Simulation summary

r²SCAN+U gives SrMg14VO16 (Pmmm) an RMS atomic displacement (Sr, a axis, 298 K) of 0.050 Å, a √⟨u_b²⟩ of Sr at 298 K of 0.078 Å, a u_rms,∥c(Sr, 298 K) of 0.069 Å, an RMS atomic displacement (Mg, a axis, 298 K) of 0.072 Å, a √⟨u_b²⟩ of Mg at 298 K of 0.068 Å and a u_rms,∥c(Mg, 298 K) of 0.071 Å.
r2SCAN meta-GGA predicts that MnP-type MoAs (Pnma) has an rms atomic displacement of molybdenum per Cartesian direction at 0 K of 0.033 Å and an rms atomic displacement of arsenic per Cartesian direction at 0 K of 0.036 Å.
r2SCAN meta-GGA gives Ge1 In1 Ir1 O6 (P-31c, no. 163) (remark: without LO-TO splitting) a maximum zone-center phonon frequency (no LO-TO splitting) of 721 1/cm.
r2SCAN meta-GGA predicts that Mg1 O6 Te1 Zn2 (C2/c, no. 15) (at T = 600 K) has a κ_L of 2.1 W/(m K), a phonon thermal conductivity of the isotopically pure crystal of 2.1 W/(m K), a lattice thermal conductivity at a grain size of 100 nm of 1.8 W/(m K), a thermal diffusivity due to phonons of 0.70 mm²/s, a volumetric specific heat at constant volume of 3.04 MJ/(m³ K) and a heat-capacity-weighted anharmonic phonon linewidth as a percentage of frequency of 5.8.
r2SCAN meta-GGA gives N2 Nb1 Y1 (P6_3/mmc, no. 194) (at T = 600 K) a κ_L of 34 W/(m K), a phonon thermal conductivity of the isotopically pure crystal of 34 W/(m K), a lattice thermal conductivity at a grain size of 100 nm of 20 W/(m K), a thermal diffusivity due to phonons of 11 mm²/s, a volumetric specific heat at constant volume of 3.15 MJ/(m³ K) and a heat-capacity-weighted anharmonic phonon linewidth as a percentage of frequency of 0.70.
r2SCAN meta-GGA predicts that Ag5CuF8 (R3m) (remark: has imaginary modes) has a frequency of the most unstable phonon mode of -111 1/cm.
r2SCAN meta-GGA predicts that CaZrN2 (R-3m) (at 300 K) has a κ_L of 13 W/(m K), a phonon thermal conductivity of the isotopically pure crystal of 13 W/(m K), a lattice thermal conductivity at a grain size of 100 nm of 8.9 W/(m K), a thermal diffusivity due to phonons of 5.1 mm²/s, a volumetric specific heat at constant volume of 2.48 MJ/(m³ K) and a heat-capacity-weighted anharmonic phonon linewidth as a percentage of frequency of 2.2.
r2SCAN meta-GGA predicts that low cordierite Mg2Al4Si5O18 has a highest longitudinal-optic (LO) polar mode frequency of 1240 1/cm.